Computed values

Cu(111) (clean surface), Hf atom (bonded to 4 I, and to 4 Cu of the surface) of intact adsorbed HfI4, coverage 1.14 × 10¹⁴ cm⁻² by RPBE ΔSCF on r2SCAN+rVV10 geometries (remark: its lab check passed, but had no case like this; its calibration, in a metal, may not carry over; less sure for a transition metal in a compound) -> Hf 4f7/2 binding energy (referenced to the Fermi level, calibrated to one measured line) 15.68 eV
bare, unpassivated (0001) surface of the α polymorph of Al$_{2}$O$_{3}$, Hf atom (bonded to 4 Cl, and to 3 O of the surface) of intact adsorbed HfCl4, coverage 0.73 × 10¹⁴ cm⁻² by PBEsol ΔSCF on r2SCAN+rVV10 geometries (remark: its lab check passed, but had no case like this; its calibration, in a metal, may not carry over; at best metastable, as a reacted form is lower; less sure for a transition metal in a compound) -> Hf 4f7/2 XPS peak position on a binding-energy scale zeroed at the adsorbate-free surface's vacuum level and calibrated with one measured line 22.40 eV
hydroxylated monoclinic HfO2(-111), with 2.3 terminal OH and 2.3 bridging OH per nm², surface Hf atom (bonded to 6 O, and to As of the adsorbate; 1.9 Å below the adsorbate-free surface's top heavy atom) beside intact adsorbed AsH3, coverage 0.76 per nm² by HSE06 ΔSCF on r2SCAN+rVV10 geometries (remark: its lab check passed, but had no case like this; its calibration, in a metal, may not carry over; less sure for a transition metal in a compound) -> Hf 4f7/2 XPS peak position on a binding-energy scale zeroed at the adsorbate-free surface's vacuum level and calibrated with one measured line 21.41 eV
hydroxylated α-cristobalite SiO$_{2}$(101) (single silanols, 4.9 OH/nm²), Hf atom (in C7H19HfN2O; bonded to O and 2 N, and to 2 O of the surface) of the adsorbed product of the step O-Hf(NEtMe)3* + MeOH → O-Hf(NEtMe)2(OMe)* + HNEtMe (earlier: Hf(NEtMe)4 binds at O-H and loses NEtMe as HNEtMe), coverage 0.61 × 10¹⁴ cm⁻² by PBEsol ΔSCF on r2SCAN+rVV10 geometries (remark: its lab check passed, but had no case like this; its calibration, in a metal, may not carry over; the product may have lower forms; less sure for a transition metal in a compound) -> Hf 4f7/2 XPS peak position on a binding-energy scale zeroed at the adsorbate-free surface's vacuum level and calibrated with one measured line 20.75 eV
gaseous tetraisopropoxohafnium (Hf(OiPr)4), Hf atom (bonded to 4 O), isolated molecule by RPBE ΔSCF on r2SCAN+rVV10 geometries (remark: its lab check passed, but lacked some of these elements; its calibration, in a metal, may not carry over; less sure for a transition metal in a compound) -> Hf 4f7/2 core-electron binding energy (CEBE) relative to vacuum after calibration to a single measured line 20.92 eV
AlN(0001), with three F for every four top Al atoms, Hf atom (bonded to 4 Cl, and to 2 F of the surface) of intact adsorbed HfCl4, coverage 1.00 per nm² by PBEsol ΔSCF on r2SCAN+rVV10 geometries (remark: its lab check passed, but had no case like this; the slab has an unscreened polarization field; the slab's own field lowers the top's lines by roughly 0.55 eV against the substrate's; its calibration, in a metal, may not carry over; a bond of the surface opens; less sure for a transition metal in a compound) -> Hf 4f7/2 XPS peak position on a binding-energy scale zeroed at the adsorbate-free surface's vacuum level and calibrated with one measured line 23.53 eV
clean Si(100)-p(2×2) with buckled dimers, Hf atom (in C9H17HfN2; bonded to 2 N and 5 C, and to 2 Si of the surface) of the adsorbed product of the step HfCp(NMe2)3 → Hf(C5H5)(NMe2)2* + NMe2*, coverage 0.85 × 10¹⁴ cm⁻² by r2SCAN ΔSCF on r2SCAN+rVV10 geometries (remark: its lab check passed, but had no case like this; its calibration, in a metal, may not carry over; the product may have lower forms; less sure, as electrons probably drifted into a level that the hole pulls down; less sure for a transition metal in a compound) -> Hf 4f7/2 XPS peak position on a binding-energy scale zeroed at the adsorbate-free surface's vacuum level and calibrated with one measured line 21.06 eV
β-Si3N4(0001) with 6.0 NH2 and 6.0 NH per nm², Hf atom (in Cl2H3HfN2; bonded to 2 N and 2 Cl, and to 4 N of the surface) of the adsorbed product of the step N-HfCl3* + N2H4 → N-HfCl2(NHNH2)* + HCl (earlier: HfCl4 binds at N-H and loses Cl as HCl), coverage 0.67 per nm² by PBEsol ΔSCF on r2SCAN+rVV10 geometries (remark: its lab check passed, but had no case like this; its calibration, in a metal, may not carry over; the product may have lower forms; less sure for a transition metal in a compound) -> Hf 4f7/2 XPS peak position on a binding-energy scale zeroed at the adsorbate-free surface's vacuum level and calibrated with one measured line 19.61 eV
4H-SiC(0001), with one OH on each top Si atom, Hf atom (bonded to 4 I, and to 3 O of the surface) of intact adsorbed HfI4, coverage 1.02 per nm² by HSE06 ΔSCF on r2SCAN+rVV10 geometries (remark: its lab check passed, but had no case like this; an idealized termination; its calibration, in a metal, may not carry over; less sure for a transition metal in a compound) -> Hf 4f7/2 XPS peak position on a binding-energy scale zeroed at the adsorbate-free surface's vacuum level and calibrated with one measured line 21.73 eV
clean cubic TaN(100) in a distorted geometry, Hf atom (bonded to 3 N and 5 C, and to N of the surface) of intact adsorbed HfCp(NMe2)3, coverage 0.65 × 10¹⁴ cm⁻² by RPBE ΔSCF on r2SCAN+rVV10 geometries (remark: its lab check passed, but had no case like this; the thin slab distorts; the surface is metastable, as it has a lower form; the slab is probably too thin, so it may be 0.4 eV off; its calibration, in a metal, may not carry over; a bond of the surface opens; less sure for a transition metal in a compound) -> Hf 4f7/2 binding energy (referenced to the Fermi level, calibrated to one measured line) 15.63 eV
Ru(0001)-(2×2) with 0.25 ML of O in hcp sites, Hf atom (bonded to 3 N and 5 C, and to O of the surface) of intact adsorbed HfCp(NMe2)3, coverage 0.99 × 10¹⁴ cm⁻² by PBEsol ΔSCF on r2SCAN+rVV10 geometries (remark: its lab check passed, but had no case like this; its calibration, in a metal, may not carry over; less sure for a transition metal in a compound) -> Hf 4f7/2 binding energy (referenced to the Fermi level, calibrated to one measured line) 15.42 eV
bare W(110), Hf atom (in C10H9ClHf; bonded to 10 C and Cl, and to 3 W of the surface) of reacted HfCp2Cl2 (split into C10H9ClHf (on W), H (on W) and Cl (on W)), coverage 0.88 per nm² by PBEsol ΔSCF on r2SCAN+rVV10 geometries (remark: its lab check passed, but had no case like this; its calibration, in a metal, may not carry over; other products may be lower; less sure for a transition metal in a compound) -> Hf 4f7/2 binding energy (referenced to the Fermi level, calibrated to one measured line) 15.31 eV
bare w-ZnO(10$\bar{1}$0), Hf atom (in Cl2Hf; bonded to 2 Cl, and to 4 O of the surface) of the adsorbed product of the step HfCl3* → HfCl2* + Cl* (earlier: HfCl4 dissociates at its bond to Cl), coverage 0.75 × 10¹⁴ cm⁻² by PBEsol ΔSCF on r2SCAN+rVV10 geometries (remark: its lab check passed, but had no case like this; its calibration, in a metal, may not carry over; the product may have lower forms; less sure for a transition metal in a compound) -> Hf 4f7/2 XPS peak position on a binding-energy scale zeroed at the adsorbate-free surface's vacuum level and calibrated with one measured line 21.51 eV
pristine Cu$_{2}$O(111), Hf atom (in Cl3Hf; bonded to 3 Cl, and to 2 O of the surface) of the adsorbed product of the step HfCl4 → HfCl3* + Cl*, coverage 0.81 × 10¹⁴ cm⁻² by HSE06 ΔSCF on r2SCAN+rVV10 geometries (remark: its lab check passed, but had no case like this; another termination may be more stable; the surface is metastable, as it has a lower form; its calibration, in a metal, may not carry over; the product may have lower forms; less sure, as electrons probably drifted into a level that the hole pulls down; less sure for a transition metal in a compound) -> Hf 4f7/2 XPS peak position on a binding-energy scale zeroed at the adsorbate-free surface's vacuum level and calibrated with one measured line 21.71 eV